DFT results

With DFT-PBEsol, we obtain for CaAg2Zn2 in I4/mmm an electronic DOS in a window of about ±0.2 eV centered on the Fermi energy of 0.442 states/eV per atom, a Voigt–Reuss–Hill shear modulus of 18.65 GPa, a VRH-averaged elastic modulus E of 51.25 GPa, a C11 of 73.75 GPa, a C12 of 57.10 GPa and a C13 of 65.75 GPa.
With DFT-r2SCAN, we obtain for a neutral vacancy on the Pd sublattice (V_Pd) (site 1 of 4) in Ta2Pd9Au in P4/mmm (24-atom cell) an electronic DOS in a window of about ±0.4 eV centered on the Fermi energy of 0.270 states/eV per atom.
With DFT-HSE06, we obtain for a (010) slab of ordered Sr0.5Ca0.5O2 in C2/m (7.1 Å film) a surface energy of 0.64 J m⁻².
With HISS, we obtain for a (100) slab of Rb2MnHgCl6 in Fm-3m (14.4 Å film) (remark: not the ground state; doubtful: it includes the strain energy of another functional's geometry) a surface energy of 0.21 J m⁻².
With vdW-DF3-opt2, we obtain for Mg3PdAl3SnGe in P-6 a mean atomic volume of 18.8 Å³ per atom.
With PBEsol+DMFT, we obtain for Mn2Fe4Co in C2 a largest paramagnetic-state d-shell local moment at long times of 3.016 μ_B and a maximum instantaneous local moment of a d shell of 3.341 μ_B.
Calculations on a (110) slab of VNi2Al3 in P4/mmm (7.8 Å film) with MACE-MPA-0 (machine-learned potential) yield a surface energy of 1.60 J m⁻².
With DFT-HSE06, we obtain for ordered In0.5Al1.5NAs in P3m1 (remark: doubtful: it includes the strain energy of another functional's geometry) a formation energy of -0.35 eV atom⁻¹.
With PBEsol+DMFT, we obtain for a (100) slab of Nb2WMo6 in C2/m (12.1 Å film) a calculated band gap of 0.00 eV.
Calculations on a (100)-oriented film of SrScIn (about 7 Å thick (on the ordered crystal's own axes), with Sn for the outermost In) with DFT-PBEsol yield a workfunction of 3.23 eV.
With WC, we obtain for ordered YSi1.5Ge1.5 in C2/m (remark: doubtful: it includes the strain energy of another functional's geometry) a formation energy of -0.48 eV atom⁻¹.
With DFT-PBEsol, we obtain for a neutral vacancy on the Sb sublattice (V_Sb) (site 1 of 2) in ordered AlAs0.5Sb0.5 in P3m1 (32-atom cell, from the pure elements) an E_f of 3.12 eV.
Calculations on Mn replacing Au (Mn_Au) (next to 9 Au and 3 Sn) in Au5Sn in R32 (1 in 20) with PET-OMat-S (machine-learned potential) yield an energy of substitution of 0.04 eV.
Calculations on a neutral vacancy on the Au sublattice (V_Au) in AuInSb in P3m1 (27-atom cell, from the pure elements) with SevenNet-l3i5 (machine-learned potential) (remark: doubtful: it relaxed to a cell whose proportions differ from the given one's by over 8%) yield an E_f of 0.67 eV.
With DFT-r2SCAN, we obtain for the (001) surface of Ag4Cu5 in P-1 (17.5 Å film) a workfunction of 4.08 eV.
Calculations on a neutral C interstitial in Ti4Nb3N7 in C2/m (42-atom cell) with HISS yield an electronic DOS in a window of about ±0.4 eV centered on the Fermi energy of 0.255 states/eV per atom.